Calculated properties

Ni2MoGa [P4/mmm] by r2SCAN meta-GGA -> shear modulus 90.2 GPa, Young's modulus of elasticity 238 GPa, Poisson coefficient 0.32, calculated density 9.50 g/cm^3, modulus of hydrostatic compression 216 GPa, A^U 0.93
Gd3NbO7 [C2221] by r2SCAN meta-GGA -> average volume of gadolinium atoms by Bader partitioning 14.6 Å^3, average volume of niobium atoms by Bader partitioning 8.9 Å^3, average volume of oxygen atoms by Bader partitioning 14.2 Å^3
rhombohedral Cl1 N12 Rb7 [#148] by r2SCAN meta-GGA -> magnetic moment per atom 0.30 μ_B/atom
hexagonal Ga1 Ni3 Ta2 [#194] by r2SCAN meta-GGA -> real part ε1 of the complex permittivity for 633 nm light 1.0, imaginary part of the dielectric function at 633 nm 24
tetragonal As1 Ir1 La1 O1 [#129] by r2SCAN meta-GGA -> bulk modulus 112 GPa
monoclinic Se6 Tl3 U2 Y1 [#12] by r2SCAN+rVV10 -> average volume per atom 29.6 A^3/atom
tetragonal Ca1 Fe1 Sn3 [#107] by r2SCAN meta-GGA -> Ca magnetic moment -0.06 μ_B, Fe magnetic moment 2.21 μ_B
orthorhombic Ga4 La1 Pd1 [#63] by r2SCAN meta-GGA -> orbital-resolved DOS at EF for La 5d (eV⁻¹ per La atom) 0.37, orbital-resolved DOS at EF for La 4f (eV⁻¹ per La atom) 0.10, orbital-resolved DOS at EF for Pd 4d (eV⁻¹ per Pd atom) 0.15, orbital-resolved DOS at EF for Ga 4s (eV⁻¹ per Ga atom) 0.049, orbital-resolved DOS at EF for Ga 4p (eV⁻¹ per Ga atom) 0.22